Computed values

Q: What does PBE+U give for Hg2MnO6Te (space group P-1)?
A: The energy of formation is -1.22 eV/atom.

Q: What does optB88-vdW give for Mo3CB2 (space group Amm2)?
A: The energy of formation is -0.07 eV/atom.

Task: estimate the LDA result for Li2FeCoO4 (space group P2/m) (remark: doubtful: it includes the strain energy of another functional's geometry).
Answer: energy of formation -1.79 eV/atom

Q: What does PET-MAD-S 1.6 (machine-learned potential) give for Ag2AlCu (space group Pmm2)?
A: The energy of formation is -0.02 eV/atom.

Task: estimate the GGA-PBEsol result for O8SnTi2Zr (space group P-4m2).
Answer: energy of formation -2.79 eV/atom

Q: What does BLYP give for O6PbPt2Sr (space group P-6m2) (remark: doubtful: it includes the strain energy of another functional's geometry)?
A: The energy of formation is -1.17 eV/atom.

Task: estimate the AM05 result for CrMnP8 (space group C2).
Answer: energy of formation -0.36 eV/atom

Q: What does PET-MAD-S 1.6 (machine-learned potential) give for a free-standing 2D crystal of ReSeTe?
A: The energy of formation is 0.08 eV/atom.

Q: What does GGA-PBE give for Cs2PtF6 (space group P-3m1)?
A: The energy of formation is -2.18 eV/atom.

Q: What does RPBE give for lanthanum titanium trioxide (LaTiO3) (space group P3m1) (remark: doubtful: it includes the strain energy of another functional's geometry)?
A: The energy of formation is -2.67 eV/atom.

Task: estimate the GGA-PBE result for BaSrTi2O6 (space group Pmm2).
Answer: energy of formation -3.27 eV/atom

As measured, BiCuTe2 (phase not stated) has a formation enthalpy of -61.3 kJ/mol (298 K, EMF).
Q: What does PW91 give for BiCuTe2 (space group P3m1) (remark: doubtful: it includes the strain energy of another functional's geometry)?
A: The energy of formation is -0.01 eV/atom.